{"compound": "the gas-phase dissociative ionization e⁻ + GeMe3(NHMe) → GeMe3⁺ + NHMe + 2 e⁻", "method": "ωB97M-V//ωB97X-D3(BJ)", "remark": "not checked against measurements", "minimum energy thermochemically required for the reaction at 0 K [eV]": 9.71}
{"compound": "gas-phase dissociative ionization e⁻ + GeCl3(NMe2) → GeCl2(NMe2) + Cl⁺ + 2 e⁻", "method": "PBE0-D3(BJ)//ωB97X-D3(BJ)", "remark": "not checked against measurements", "minimum energy thermochemically required for the reaction at 0 K [eV]": 16.66}
{"compound": "gas-phase ion-pair formation e⁻ + nPr → C3H6⁺ + H⁻ + e⁻", "system": "parent molecule: propyl radical", "method": "CCSD(T)//ωB97X-D3(BJ)", "remark": "not checked against measurements", "minimum energy thermochemically required for the reaction at 0 K [eV]": 10.34}
{"compound": "the gas-phase dissociative ionization e⁻ + HfCl2Br2 → HfClBr2⁺ + Cl + 2 e⁻", "method": "B2GP-PLYP-D3(BJ)//ωB97X-D3(BJ)", "remark": "not checked against measurements", "minimum energy thermochemically required for the reaction at 0 K [eV]": 12.85}
{"compound": "the gas-phase dissociative ionization e⁻ + AlMe(NMe2)2 → Al(NMe2)2⁺ + CH3 + 2 e⁻", "method": "r2SCAN-D4//ωB97X-D3(BJ)", "remark": "not checked against measurements", "minimum energy thermochemically required for the reaction at 0 K [eV]": 9.73}
{"compound": "the gas-phase dissociative ionization e⁻ + Zr(OtBu)3 → Zr(OtBu)2⁺ + OtBu + 2 e⁻", "method": "r2SCAN-D4//ωB97X-D3(BJ)", "remark": "not checked against measurements", "minimum energy thermochemically required for the reaction at 0 K [eV]": 10.54}
{"compound": "gas-phase dissociative electron attachment e⁻ + MoCp2Me → MoCp2 + CH3⁻", "method": "PBE0-D3(BJ)//ωB97X-D3(BJ)", "remark": "not checked against measurements", "minimum energy thermochemically required for the reaction at 0 K [eV]": 1.80}
{"compound": "gas-phase ion-pair formation e⁻ + MoO2Cl2(NHMe2) → MoOCl2(NHMe2)⁺ + O⁻ + e⁻", "method": "r2SCAN-D4//ωB97X-D3(BJ)", "remark": "not checked against measurements", "minimum energy thermochemically required for the reaction at 0 K [eV]": 11.46}
{"compound": "gas-phase ion-pair formation e⁻ + ZrCpH3 → ZrCpH2⁺ + H⁻ + e⁻", "method": "PBE0-D3(BJ)//ωB97X-D3(BJ)", "remark": "not checked against measurements", "minimum energy thermochemically required for the reaction at 0 K [eV]": 8.62}
{"compound": "gas-phase dissociative ionization e⁻ + PCl2(OtBu) → PCl2 + OtBu⁺ (rearranged) + 2 e⁻", "method": "r2SCAN-D4//ωB97X-D3(BJ)", "remark": "not checked against measurements", "minimum energy thermochemically required for the reaction at 0 K [eV]": 9.35}
{"compound": "the gas-phase dissociative electron attachment e⁻ + SnCl4(PH3) → SnCl3(PH3)⁻ (as loosely held pieces) + Cl", "method": "B2GP-PLYP-D3(BJ)//ωB97X-D3(BJ)", "remark": "not checked against measurements", "minimum energy thermochemically required for the reaction at 0 K [eV]": -0.66}
{"compound": "the gas-phase dissociative ionization e⁻ + SiH(NMe2) → Si(NMe2)⁺ + H + 2 e⁻", "method": "r2SCAN-D4//ωB97X-D3(BJ)", "remark": "not checked against measurements", "minimum energy thermochemically required for the reaction at 0 K [eV]": 9.65}
{"compound": "the gas-phase ion-pair formation e⁻ + ReH2 → ReH⁺ + H⁻ + e⁻", "method": "B2GP-PLYP-D3(BJ)//ωB97X-D3(BJ)", "remark": "not checked against measurements; a ground state's spin is unsure", "minimum energy thermochemically required for the reaction at 0 K [eV]": 9.41}
{"compound": "gas-phase dissociative ionization e⁻ + ZnEt(OiPr) → Zn(OiPr) + C2H5⁺ + 2 e⁻", "method": "r2SCAN-D4//ωB97X-D3(BJ)", "remark": "not checked against measurements", "minimum energy thermochemically required for the reaction at 0 K [eV]": 10.99}
{"compound": "the gas-phase dissociative ionization e⁻ + Sc(MeCp)2 → Sc(MeCp) + MeCp⁺ + 2 e⁻", "method": "PBE0-D3(BJ)//ωB97X-D3(BJ)", "remark": "not checked against measurements; a ground state's spin is unsure", "minimum energy thermochemically required for the reaction at 0 K [eV]": 12.23}
{"compound": "electron-induced heterolysis Al(NCO)2 → Al(NCO)⁺ + NCO⁻ in the gas phase", "method": "PBE0-D3(BJ)//ωB97X-D3(BJ)", "remark": "not checked against measurements", "minimum energy thermochemically required for the reaction at 0 K [eV]": 8.93}